Computed values

formula	symmetry	case	method	theoretical direct band gap [eV]
WMo3Se2Te6	P-6m2	+1.12% shear strain between [11-20] and [1-100]	PBE0@PBE	1.769